DFT results

- Th3Ni3Sn4 in I-43d: r²SCAN Ni quadrupolar coupling constant CQ (absolute value) 1.16 MHz, highest pure quadrupole resonance frequency of nickel 0.579 MHz, EFG Vzz (Sn) 4.99 ×10²¹ V/m², Sn quadrupolar asymmetry parameter ηQ 0.00
- CsLiGd2O4 in Cmcm: r²SCAN density of states effective mass for electrons 0.90 mₑ, effective conduction band density of states (300 K) 2.1e+19 cm⁻³, E(next same-spin CB) − E(lowest CB) 0.15 eV, effective mass of holes 5.6 mₑ, hole DOS mass mdh 6.4 mₑ, effective density of states in the valence band at 300 K 4e+20 cm⁻³